DFT results

Li3Mn2NbO6 (C2/m, #12) by r2SCAN+U => minimum of the donor d character at the valence band edge and the acceptor d character at the conduction band edge 51 %
Ba4Mn2Nb2O11 (I4/mmm) by r2SCAN+U => minimum of the donor d character at the valence band edge and the acceptor d character at the conduction band edge 4 %
double perovskite Ca2MnWO6 by r2SCAN+U => minimum of the donor d character at the valence band edge and the acceptor d character at the conduction band edge 52 %
Cs2AgNbSe4 (Fddd, #70) by r2SCAN+rVV10 => minimum of the donor d character at the valence band edge and the acceptor d character at the conduction band edge 13 %
MnZrNb2O8 (P2, #3) by r2SCAN+U => minimum of the donor d character at the valence band edge and the acceptor d character at the conduction band edge 52 %
Ca2MnTaO6 (P21/m, #11) by r2SCAN+U => minimum of the donor d character at the valence band edge and the acceptor d character at the conduction band edge 3 %
FeMoO3 (P-1, #2) by r2SCAN+U => minimum of the donor d character at the valence band edge and the acceptor d character at the conduction band edge 65 %
double perovskite Ba2MnMoO6 by r2SCAN+U => minimum of the donor d character at the valence band edge and the acceptor d character at the conduction band edge 53 %